compound & space group & case & theory & result \\
\hline
TaRh2 & P63/mmc & neutral Rh vacancy (14-fold site), 36-atom cell, Rh-rich & MACE-MPA-0 (machine-learned potential) & E_f 2.7 eV \\
MgLa3Zn4 & R-3m, no. 166 & (10-10)-oriented surface, 7.3 Å film & MS1 & D(E) averaged from about 0.2 eV below to about 0.2 eV above EF 0.918 states/eV per atom \\
RhInBi & F-43m, no. 216 & - & DFT-PBEsol & formation energy per atom -0.2 eV per atom \\
Pt2Zn3Sn2 & P63/mmc & As substituting for Sn, 1 in 12 & DFT (r2SCAN) & D(E) averaged from about 0.4 eV below to about 0.4 eV above EF 0.259 states/eV per atom \\